Simulation summary

DFT-PBEsol run on dimanganese boride (Mn2B) in Fddd, orthorhombic, (010) surface, 5.3 Å thick (remark: doubtful) finished: N(E) within ~0.2 eV of EF = 1.040 states/eV per atom, spin polarization near EF = 17.35 %, largest local magnetic moment (spin contribution) = 2.810 μ_B
r2SCAN+rVV10 run on Cd4ZnSeTe4 in Cm finished: calculated largest energy gap near the Fermi level = 1.113 eV, calculated gap between the highest occupied and lowest unoccupied levels = 1.113 eV
hybrid DFT (HSE06) run on YCuSTe in P21/c, (010) surface, 11.0 Å film finished: calculated Eg^dir = 1.114 eV
PET-OMat-S (machine-learned potential) run on Ti3WNi2 in P4/mmm, tetragonal finished: shear modulus (VRH average) = 50.93 GPa, VRH-averaged elastic modulus E = 137.9 GPa, elastic stiffness constant C11 = 219.6 GPa, elastic stiffness constant C12 = 162.3 GPa, elastic stiffness constant C13 = 107.2 GPa, elastic stiffness constant C33 = 227.8 GPa
DFT-PBEsol run on (110)-oriented In2GaAs3 surface in C222_1, orthorhombic, 5.7 Å thick finished: calculated Eg^dir = 0.791 eV
SevenNet-l3i5 (machine-learned potential) run on MoSn5 in I4/mcm, neutral Mo-on-Sn antisite (9-fold site), 24-atom cell, Mo-rich finished: E_form = 0.78 eV
DFT (r2SCAN) run on Ba5SnGe2 in Fmmm, orthorhombic, Ca_Ba defect (14-fold site), 1 of 20 replaced finished: a-axis length = 12.25 Å, unit-cell parameter b = 12.25 Å, c-axis length = 16.93 Å, average distance from the impurity site to the 14 nearest atoms = 3.811 Å, relative variation of the volume per atom = -1.250 %
WC run on TaO in Pm-3m, Sb substituting for Ta, 1 in 12 (remark: doubtful: it includes the strain energy of another functional's geometry) finished: substitutional energy = 4.20 eV
rVV10 run on MgBrAt in C2/m, monoclinic finished: calculated energy gap = 2.26 eV
DFT (r2SCAN) run on (10-10)-oriented MoPd5 surface in P-62m, hexagonal, 16.5 Å thick finished: work function = 4.73 eV
DFT (r2SCAN) run on (11-20)-oriented Pb2SnS2Te surface in P-3m1, trigonal, 4.3 Å thick finished: calculated Eg^dir = 1.815 eV
DFT (r2SCAN) run on Y3Rh2NiIn3 in P31m, trigonal, Lu_Y defect, 1 of 9 replaced finished: N(E) within ~0.4 eV of EF = 0.610 states/eV per atom
DFT (r2SCAN) run on SiP2, sheet finished: CBM depth below vacuum = 4.18 eV
mBJ run on Rb6TeSF2 in Fm-3m, cubic finished: me* = 0.38 m_e
hybrid DFT (HSE06) run on (101)-oriented PdNi4 surface in I4/mmm, tetragonal, 10.1 Å thick (remark: doubtful: the cells may be in different spin or electronic states, so their differences needn't come from the stated change) finished: net magnetization = 0.85 μ_B/atom
DFT (LDA) run on HfPtS3Se, P_Se defect in a sheet, 25% P doping (remark: doubtful) finished: VBM depth below vacuum = 6.18 eV
DFT-PBEsol run on ScNbSi in P4/nmm, tetragonal finished: cell volume per atom = 18.1 Å³/atom
hybrid DFT (HSE06) run on Sc2GaAl3N6 in P3m1, trigonal, neutral V_N defect (site 6 of 6), 48-atom cell, chemical potentials of the pure elements (remark: doubtful: it includes the strain energy of another functional's geometry) finished: E_form = 4.42 eV
r2SCAN+SOC run on ZrIn2Al in I4/mmm, tetragonal finished: N(E) within ~0.4 eV of EF = 0.325 states/eV per atom
DFT-PBEsol run on TiPtS3O in Cm (remark: doubtful: the cell and its end members may not have kept one structure) finished: TiPtO4–TiPtS4 mixing energy (I41md endmembers as reference) = 54.90 meV atom⁻¹
r2SCAN-L run on Ti2Ru3RhAl2 in Pmm2, orthorhombic, neutral V_Rh defect, 32-atom cell, chemical potentials of the pure elements (remark: doubtful: it includes the strain energy of another functional's geometry) finished: E_form = 2.67 eV
DFT (r2SCAN) run on VPtGa in I4mm, (110) surface, 3.9 Å film finished: surface formation energy = 1.78 J m-2
PET-OMAD-S (machine-learned potential) run on Ta2NbMo3 in P4/mmm, tetragonal, neutral V_Ta defect, 24-atom cell, chemical potentials of the pure elements finished: E_form = 4.78 eV
DFT-PBEsol run on Ga5AlAs2Sb4 in Pm, monoclinic, Hg_Al defect, 1 of 4 replaced (remark: doubtful) finished: substitutional energy = 0.97 eV